- Na5Te3 (I4/m): r2SCAN density 3.65 g/cm³, energy above competing phases 37 meV/atom, cohesive energy 2.55 eV/atom, states at Fermi level 0.17 per eV per atom
- Nb4O5 (I-4m2): r2SCAN computed band gap 0.0 eV
- EuZnF4 (I41/a): r2SCAN density 5.62 g/cm³, cohesive energy 4.52 eV/atom, states at Fermi level 0.38 per eV per atom
- FeTe2 (Pa-3): r2SCAN bulk modulus 36 GPa
- K2FeSiO4 (I-4): r2SCAN+U volume 15 Å³ per atom
- NaNi2TeO6 (C2): r2SCAN formation energy -1.3 eV per atom
- Rb2Lu2TeS3 (R3m): r2SCAN with spin-orbit coupling spin splitting at the valence edge in r2SCAN 0.000 meV, Rashba coefficient of the valence edge in r2SCAN 0.00 eV Å, spin splitting at the conduction edge in r2SCAN 0.000 meV, Rashba coefficient of the conduction edge in r2SCAN 0.04 eV Å, valley splitting of the valence edge in r2SCAN 0.000 meV
- KSnP (P63mc): r2SCAN+rVV10 formation energy -0.4 eV per atom
- Th3Ir2CuGa3 (P-62m): r2SCAN density 12.17 g/cm³, energy above competing phases 1 meV/atom, cohesive energy 5.77 eV/atom, states at Fermi level 0.28 per eV per atom
- LiCuGa2Se4 (I-4), species: H2O, start: crystal: r2SCAN energy given off on taking up H2O 0.65 eV per molecule, mass that the first step takes up as H2O 0.0 %
- CaAuF5 (P-1): HSE06 computed least direct gap 4.70 eV
- CuMn4O8 (Cm): r2SCAN net magnetic moment 0.0 μB per atom